DFT results

At the PBEsol+D3 level, a 2D sheet of tetragonal BaSnF₄ (2 ML) shows an ionization energy of 5.6 eV.
At the r2SCAN+D4 level, the (11-20) surface of InAlSb2 (P3m1) (8.9 Å film) shows an ionization energy of 5.1 eV.